Calculated properties

Li2TaNbSe6 (space group R-3)
functional: GGA-PBEsol
mean atomic volume: 21.0 Å³/atom

SnSi₅C₆ (space group P3m1, no. 156), under 10 GPa
functional: PET-MAD-S 1.6 (machine-learned potential)
mean atomic volume: 10.8 Å³/atom